{"compound": "Fe3Cu3Zn2", "space_group": "P4/mmm", "method": "DFT (r2SCAN)", "bulk modulus K [GPa]": 150}
{"compound": "Zn3Al", "space_group": "P-6m2, no. 187", "method": "DFT (r2SCAN)", "ρ_calc [g/cc]": 6.21, "cohesive energy of the solid [eV per atom]": 1.94, "density of states at the Fermi level [per eV per atom]": 0.355}
{"compound": "CsKI2", "space_group": "P4/mmm", "method": "DFT (r2SCAN)", "magnetic moment [μB per atom]": 0.0}
{"compound": "MnTiSe2", "space_group": "P-6m2", "method": "DFT (r2SCAN)", "formation energy [eV per atom]": -1.0}